Calculated properties

[optB88-vdW//rev-vdW-DF2] cyclo[CH₂CH₂CH₂CHCH₂CH₂CHCH] on the Si termination of PtSi(011) (axis setting b < a < c) (remark: the same calculation in rev-vdW-DF2 missed its lab check): formation energy (reference species: CH₄(g), H₂(g)) = 5.38 eV
[r2SCAN molecular dynamics] SiO2, recoiling O atom, α-quartz structure, bonded to 2 Si, 180-atom cell at 0 K, kicked about 3° off [11-20], 22° from pointing at a bonded neighbour, on a line that passes 0.3 Å from the O atom 4.9 Å ahead: greatest distance of the primary recoil atom from its original site for an initial kinetic energy of 11.9 eV = 1.43 Å, greatest distance of the primary recoil atom from its original site for an initial kinetic energy of 14.3 eV = 1.68 Å, greatest distance of the primary recoil atom from its original site for an initial kinetic energy of 17.2 eV = 1.96 Å, greatest distance of the primary recoil atom from its original site for an initial kinetic energy of 20.6 eV = 2.28 Å, greatest distance of the primary recoil atom from its original site for an initial kinetic energy of 24.8 eV = 2.61 Å, greatest distance of the primary recoil atom from its original site for an initial kinetic energy of 29.7 eV = 3.40 Å
[DFT (PBEsol)] the Ru adatom on Al-terminated Os2Al3-type Ru2Al3(001), ideal cut, lowest-energy termination (remark: the same calculation in r2SCAN missed its lab check on pure metals' adatoms; uses lower magnetic states in which it wasn't relaxed): migration activation energy = 1.49 eV, effective diffusion barrier, formation energy plus migration barrier, stoichiometric crystal at 300 °C = 3.82 eV
[r2SCAN-D4//ωB97X-D3(BJ)] gas-phase ion-pair formation e⁻ + SnMe3(GeH3) → SnMe3⁺ + GeH3⁻ + e⁻ (remark: not checked against measurements): thermochemical threshold at 0 K = 7.46 eV